crystal, space group, system, observed, functional, result
ferric oxide, R-3, transition: Curie, "Fe2O3 (hematite, R-3c): Curie-Weiss temperature -2000 K", PBE linear response, paramagnetic Curie temperature θp from linear-response theory -1738 K
Rb3CrI5Cl, Amm2, transition: Néel, -, PBE+U linear response, paramagnetic Curie temperature θp from linear-response theory -99 K; magnon bandwidth from linear-response theory 17 meV
CoMnS2, Pmc21, transition: Curie, -, r²SCAN linear response, paramagnetic Curie temperature θp from linear-response theory -1065 K
Cs2CrTiCl6, P21/c, transition: Curie, -, r²SCAN linear response, paramagnetic Curie temperature θp from linear-response theory -258 K